Computed values

We ran r2SCAN+rVV10 on Al ad-cluster of 6 atoms on Pt(111) (lowest form found, unreacted with the surface) (remark: this method missed its lab check; a larger cell may hold a lower, longer shape; rests on an intact structure that is metastable against reacting with the surface; the program warned about an electronic state) and found that its energy to split into adsorbed clusters of 4 and 2 atoms is -0.40 eV.
We ran TASK on an O vacancy with added 2 H near the interface of amorphous Al2O3 on amorphous InGa3Zn2O8 (0.7 Å into the amorphous Al2O3 from interface 1) (remark: one site in one model; the passivant doesn't stay bonded at the defect; includes a wider rearrangement of the stack; an unsure charge correction; the same calculation in HSE06 missed its lab check) and found that its transition level above valence band of amorphous InGa3Zn2O8 (+4/0) is 2.17 eV.
When an O atom (neighbours Ga at 1.82 Å (which has 3 O), Ga at 1.91 Å (5 O), Zn at 1.94 Å (4 O); 3.12 Å from the defect) at an O vacancy (charge +1; the missing O was bonded to 1 In, 1 Ga and 1 Zn; nearest metals Ga at 1.9 Å, Zn at 2.3 Å, In at 2.5 Å, Ga at 3.2 Å and Zn at 3.2 Å) in non-crystalline In–Ga–Zn oxide with [In]:[Ga]:[Zn] = 1:2:1 is calculated with LAK on r2SCAN geometries (remark: a learned potential made the glass; this form is never the stable one in HSE06), the net s spin on the atom (in its PAW sphere) is 0.007 electrons and the net p spin on the atom (in its PAW sphere) is 0.043 electrons.
We ran optB88-vdW//rev-vdW-DF2 on OH adsorbed on Hf/N-terminated HfN(100) (1.03 nm² cell) (remark: not checked against measurements; the program warned about an electronic state) and found that its mean formation energy per adsorbate (1.0 per nm², against H2O(g) and H2(g)) is -1.88 eV, its mean formation energy per adsorbate (3.9 per nm², against H2O(g) and H2(g)) is -2.00 eV, its mean formation energy per adsorbate (5.8 per nm², against H2O(g) and H2(g)) is -1.99 eV, its mean formation energy per adsorbate (7.8 per nm², against H2O(g) and H2(g)) is -2.00 eV, its mean formation energy per adsorbate (9.7 per nm², against H2O(g) and H2(g)) is -1.98 eV and its mean formation energy per adsorbate (11.7 per nm², against H2O(g) and H2(g)) is -1.87 eV.
When the reaction Y* + F* + Hacac(g) → Y(acac)* + HF(g) at a top Y atom (originally bonded to 8 F) on YF₃(010) (1.66 nm² cell) is calculated with r2SCAN+rVV10 (remark: not checked against measurements), the reaction energy of the ligand's uptake is -0.08 eV.
When the gas-phase reaction e + Co(SiCl₃)(CO)₄ → SiCl₃⁺ + Co(CO)₄ + 2e is calculated with r2SCAN-D4//ωB97X-D3(BJ) (remark: not checked against measurements; the double hybrid and the other functionals disagree), the thermochemical threshold energy at 0 K is 10.57 eV.
When a hydroxylated MgO (111) facet (initially 13.1 bridging OH/nm²) at a surface uptake of 6.6 HF/nm² (0.92 nm² cell) is calculated with r2SCAN+rVV10 (remark: a rebuilt layer, which a real surface needn't reach), the number of broken back bonds in the cell is 18.
We ran HSE06 on r2SCAN+rVV10 geometries on an isolated slab with 4 metal-atom layers built from bulk P21/c HfO₂ in the (111) orientation (bare) (remark: not checked against measurements) and found that its surface energy (mean of both faces) is 1.4 J/m², its energy relative to the bulk monoclinic (P21/c) phase is 512.2 meV per cation and its magnitude of the difference between its faces' vacuum levels is 0.00 eV.
We ran DD-PBE0 on HSE06 geometries on Al on Si's site next to a vacancy of N in β-Si3N4 [P63/m] (charge -1, spin 1/2, on the N site with 3 Si at a mean 1.73 Å, about Cs symmetry, nucleus: N with 3 Si at 1.72 to 1.75 Å, 4.55 Å from the atom with the most spin) and found that its isotropic ¹⁴N hyperfine coupling a is 30.2 MHz, its axial ¹⁴N hyperfine coupling b (A∥ = a + 2b) is 4.22 MHz, its quadrupole coupling eQVzz/h of ¹⁴N is -2.16 MHz and its net spin on the atom (in its Voronoi cell) is 0.085 electrons.
We ran r2SCAN on one impact of a neutral 14 eV Ar atom on graphite(0001) surface (incident at 45° from the normal, on a line that passes 1.47 Å from C at the top and 0.92 Å from C at the top, slab at 0 K, at the moment of the greatest force on the projectile) (remark: not checked against measurements; one trajectory, not a mean) and found that its potential energy (relative to the slab at rest and the projectile far away) is 4.72 eV.
When an adsorbed Si atom on Si-terminated LaSi₂(101) (ThSi₂ structure) (top atoms shifted to the lowest form found in the cut's own cell) is calculated with PBEsol + transition-state theory with r2SCAN vibrations (remark: the same calculation in r2SCAN missed its lab check on pure metals' adatoms; a lower path may exist), the log10 of the defect's own diffusion coefficient in cm²/s at 300 °C (along [010]) is -5.1, the log10 of the surface mass-transport diffusivity δD in cm³/s at 100 °C (along [010], stoichiometric crystal) is -19.4, the log10 of the surface mass-transport diffusivity δD in cm³/s at 300 °C (along [010], stoichiometric crystal) is -16.1 and the log10 of the surface mass-transport diffusivity δD in cm³/s at 400 °C (along [010], stoichiometric crystal) is -15.3.
We ran r2SCAN-D4//ωB97X-D3(BJ) on dissociative electron capture by gaseous NiI(NH₂) to give Ni(NH₂)⁻ and atomic iodine (remark: not checked against measurements; a ground state's spin is unsure) and found that its thermochemical threshold energy at 0 K is 2.40 eV.
When an O vacancy with added F (charge +1; 2.6 Å into the amorphous In3GaZn2O8 from the interface; nearest its centre are F at 0.0 Å, In at 2.1 Å and In at 2.4 Å) in a stack of a-Al₂O₃ on a-In₃GaZn₂O₈ is calculated with PBEsol on HSE06 geometries (remark: atoms' shifts narrowly missed their lab check; one small model of the interface), the initial-state O 1s binding-energy shift caused by the defect (mean over 2 atoms 3.3 Å from the defect's centre, the higher in value of 2 sorts there) is 0.34 eV and the initial-state O 1s binding-energy shift caused by the defect (one atom 3.6 Å from the defect's centre) is 0.29 eV.
We ran RPBE//r2SCAN+rVV10 on the etch step CF4(g) → CF3 (on 1 O) + F (on 2 Zn) (CF4 breaking its C-F bond) on wurtzite-phase ZnO (101̄0) surface without adsorbates (1.34 nm² cell) (remark: not checked against measurements) and found that its adsorption energy before reaction (negative if bound) is 0.17 eV and its reaction energy (from the separated reactants to the product) is -0.81 eV.
When Si3Ge (P-4m2) with Sb on 4.17% of the Si sites (1.5×10²¹ cm⁻³) (ordered alloy, periodic array of neutral dopants, site beside 2 Si and 2 Ge, at the undoped r2SCAN lattice, site symmetry mm2, no spin-orbit coupling) is calculated with r2SCAN (remark: the same calculation in HSE06 missed its lab check; another form is close in energy, and other methods may prefer it; the sampled k-points may miss some valleys), the Fermi level above the valence band edge is 1.057 eV, the optical effective mass of the electrons is 0.465 m_e and the unscreened plasma energy is 2.11 eV.
We ran r2SCAN ΔSCF on r2SCAN+rVV10 geometries on a surface Al atom (bonded to 3 O, and to O of the adsorbate; 0.5 Å above the adsorbate-free surface's top heavy atom) beside reacted acetylacetone (enol) (split into C5H7O2 (on Al) and H (on O)) on clean (0001)-oriented α-Al₂O₃ surface (coverage 0.73 per nm²) (remark: its calibration, in a metal, may not carry over; other products may be lower) and found that its core-level Al 2p3/2 binding energy (from the vacuum level of the adsorbate-free surface, calibrated to one measured line) is 79.18 eV.